| Compound | Symmetry | System | Theory | Result | lab value |
|---|---|---|---|---|---|
| HfC | Fm-3m | on the lattice of TiC | GGA-PBE | polycrystalline Poisson's ratio ν (Hill average) 0.269; polycrystalline longitudinal sound velocity 7.574 km/s; polycrystalline transverse sound velocity 4.259 km/s; elastic Debye temperature θD 651.1 K | unstrained HfC (NaCl type, Fm-3m): Poisson's ratio = 0.166 (298 K, sample density 11.94 g/cm3, not fully dense), Debye temperature = 549 K (calorimetric) |
| HfCuGe | I4/mmm | - | GGA-PBEsol | density of states within about 0.2 eV of the Fermi energy 0.272 states/eV per atom | - |
| WMoC2 | P63/mmc | +1.5% (0001) biaxial strain, out-of-plane dimension fixed | GGA-PBEsol | mean NN distance 2.205 Å; distance from tungsten to the closest atom in its first coordination shell 2.224 Å; maximum distance from W to its first-shell neighbors 2.224 Å | - |
| L10 NiFe | P4/mmm | P = 6 GPa | r²SCAN | density of states within about 0.2 eV of the Fermi energy 0.523 states/eV per atom; average Fermi velocity 5.614 10⁵ m/s; spin polarization P close to the Fermi level -51.37 %; maximum local spin moment 2.802 μB | Fe0.5Ni0.5 (alloy, Fm-3m) at ambient pressure: ordered moment = 2.6 μB (for Fe, neutron diffraction and magnetometry) |